Simulation summary

GW (G0W0 from PBE) run on TiCaO3 in Pm-3m, using the SrTiO3 cell parameters finished: calculated bandgap = 3.27 eV [experiment: unstrained TiCaO3 (Pnma): band gap = 3.5 eV (approximate value)]
r2SCAN run on L21 Zn2AgAu, using the AuCuZn2 cell parameters finished: calculated bandgap = 0.00 eV
LDA run on B2 NiTi in Pm-3m, at 9 gigapascals finished: calculated bandgap = 0.00 eV [experiment: NiTi (austenite, Pm-3m) at ambient pressure: band gap = 0 eV (metallic, no gap)]
PBEsol run on B2 AuLu, under biaxial strain of +3% in the (001) plane, other dimensions fixed finished: calculated bandgap = 0.00 eV [experiment: unstrained AuLu (CsCl type, Pm-3m): band gap = 0 eV (a metal, no gap)]
PBEsol run on NbScMg2O6 in P4/mmm finished: calculated bandgap = 1.07 eV
r2SCANh run on TiCa2SiO6 in P4/mmm, ordered, space group P4/mmm, 33% unlike pairs finished: calculated bandgap = 2.93 eV
PBEsol+D3 run on SnZnSeTe in P-6m2 finished: calculated bandgap = 0.17 eV
PBEsol0 run on In2GaAs3 in P3m1 finished: calculated bandgap = 0.95 eV
HSEsol run on ordered Ga0.8Al0.2P in I-4m2 finished: calculated bandgap = 2.22 eV
HSE06@PBE run on ZnMg2O3 in P-3m1 finished: calculated bandgap = 4.97 eV
HSE06 run on AlLaO3 in P-3m1 finished: calculated bandgap = 3.42 eV [experiment: AlLaO3 (perovskite, R-3c): band gap = 5.6 eV]
PBE run on LiNa5F6 in P-3m1 finished: calculated bandgap = 6.18 eV
PBEsol run on ordered InAl0.5Ga0.5O3 in R3, under +1.5% shear between [1-100] and [0001] finished: calculated bandgap = 2.11 eV
PBE run on ScSbSeTe2, two-dimensional (2D) nanosheet finished: calculated bandgap = 0.82 eV
r2SCAN+rVV10 run on Sn2GeSi5 in Pm, +1.5% biaxial strain in the (100) plane (remark: doubtful: the gap is so narrow that the bands may be crossed or inverted) finished: calculated bandgap = 0.11 eV
GW (G0W0 from PBE) run on PbSiC2 in P3m1 finished: calculated bandgap = 0.71 eV